Simulation summary

compound & symmetry & system & theory & remark & result \\
\hline
HfTiC & R3m & (11-20) slab, film thickness 4.8 Å & DFT (LDA) & - & density of states within about 0.2 eV of the Fermi level 1.035 states/eV per atom \\
NbMoS4 & Cm & two-dimensional (2D) nanosheet, 3L & revPBE & - & density of states within about 0.2 eV of the Fermi level 0.518 states/eV per atom \\
AgCoAl & I4mm & (110) surface, 6.1 Å film & DFT-PBEsol & - & density of states within about 0.2 eV of the Fermi level 0.930 states/eV per atom \\
marcasite FeTe2 & Pnnm & (001) surface, 5.8 Å film & DFT-PBE & doubtful & density of states within about 0.2 eV of the Fermi level 1.208 states/eV per atom \\
HfCoNiSi2 & P4/nmm & (100) slab, film thickness 3.7 Å & DFT-PBEsol & - & density of states within about 0.2 eV of the Fermi level 0.739 states/eV per atom \\
CoTe & P63/mmc & (10-10) surface, 10.0 Å film & DFT-PBE & - & density of states within about 0.2 eV of the Fermi level 0.902 states/eV per atom \\
NaFeO2 & R-3m & (11-20) surface, 8.6 Å film & RPBE & - & density of states within about 0.2 eV of the Fermi level 0.556 states/eV per atom; spin polarisation near the Fermi level -30.66 %; largest spin moment on one atom 2.550 μB \\
W3Ge2Si4 & Fmm2 & (010) slab, film thickness 20.8 Å & rev-vdW-DF2 & - & density of states within about 0.2 eV of the Fermi level 0.437 states/eV per atom \\
Hf2ZrC3 & P-3m1 & (10-10) slab, film thickness 11.3 Å & WC & - & density of states within about 0.2 eV of the Fermi level 0.458 states/eV per atom \\
W2Mo & I4/mmm & (001) slab, film thickness 9.4 Å & BLYP & - & density of states within about 0.2 eV of the Fermi level 0.957 states/eV per atom \\
PtSeTe & P3m1 & (11-20) slab, film thickness 7.8 Å & DFT-PBE & - & density of states within about 0.2 eV of the Fermi level 0.664 states/eV per atom \\
Hf2ZrCN2 & P-3m1 & - & DFT-r2SCAN & - & density of states within about 0.2 eV of the Fermi level 0.256 states/eV per atom \\